Calculated properties

Calculations on the (11-20) hexagonal Ta2V3Si surface in P63/mmc with r²SCAN yield a work function of 3.72 eV. Calculations on Ba2CuTeO6 in I4/mmm with derived from displacements and Berry phases for the dielectric response (r²SCAN+U) yield a lowest polar vibration of 128 cm⁻¹. With r²SCAN, we obtain for BaBS3 in P21/c a density of 2.98 g/cm³, an energy above competing phases of 36 meV/atom and a cohesive energy of 4.71 eV/atom. With PBEsol, we obtain for Sc7Ge2Te2 in Imm2 a bulk modulus of 80 GPa. Calculations on orthorhombic TiMo in Cmmm with PBEsol yield a density of 7.76 g/cm³, an energy above competing phases of 41 meV/atom and a states at Fermi level of 1.13 per eV per atom. Calculations on the (100) monoclinic Zn2Sn2Sb3As surface in C2 with r²SCAN+rVV10 yield a surface energy of 0.69 J/m². With HSE06, we obtain for orthorhombic CdVO3Cl in Pnma a calculated band gap of 4.13 eV. Calculations on the (211) cubic Nb3Pd surface in Pm-3n with r²SCAN yield a surface energy of 2.39 J/m². Calculations on Y6ScS8 in Fm-3m with r²SCAN yield a resistivity at 300 K of 30.0 μΩ cm. Calculations on tetragonal RbCuO in I4/mmm with r²SCAN+rVV10 yield a bulk modulus of 33 GPa. Calculations on tetragonal Ag2GaAlTe4 in I-4 with a fit to the RPA's screening (on r²SCAN's bands) yield an inverse range of the screening of 1.15 Å⁻¹. With r²SCAN, we obtain for the (0001) surface of Ba4Ta2O9 in P63/m an ionization potential of 3.50 eV.